First-principles data

BIn3N2P2 (P-4m2), -0.75% biaxial strain in the (001) plane
functional: r2SCAN
density of states within about 0.2 eV of the Fermi level: 0.104 states/eV per atom
energy relative to the unstrained cell: 0.994 meV/atom
mean in-plane stress, positive in tension: -1.216 GPa

As2BaTi (P63/mmc), +2.4% biaxial strain in the (0001) plane
functional: HISS
volume: 25.1 Å³/atom

Ta2RuCu (Cmmm)
functional: GAM
density of states within about 0.2 eV of the Fermi level: 0.752 states/eV per atom
mean Fermi velocity: 4.233 10⁵ m/s

Hf3Rh4Ta (Cm)
functional: PBEsol
density of states within about 0.4 eV of the Fermi level: 0.630 states/eV per atom
shear modulus (Hill average): 41.96 GPa
Young's modulus (Hill average): 117.4 GPa
highest zone-centre vibration of the computed cell: 208.9 cm⁻¹
energy of mixing from TaRh and HfRh in the P21/m structure: 20.34 meV/atom
Poisson's ratio (Hill average): 0.399

Mg3Pd2Ag3 (P-62m)
functional: PBEsol
elastic constant C33: 124.3 GPa
elastic constant C44: 33.71 GPa
Poisson's ratio (Hill average): 0.338
longitudinal speed of sound in a polycrystal: 4.249 km/s
transverse speed of sound in a polycrystal: 2.104 km/s
elastic Debye temperature: 274.8 K

CNRu2W2 (Pm)
functional: vdW-DF-cx
remark: doubtful: it includes the strain energy of another functional's geometry
energy of formation: 0.07 eV/atom

InTi2 (P63/mmc)
functional: MACE-MPA-0 (machine-learned potential)
volume: 18.5 Å³/atom

Be3ZnSeTe3 (Pm), -1% biaxial strain in the (100) plane
functional: LDA
calculated band gap: 1.36 eV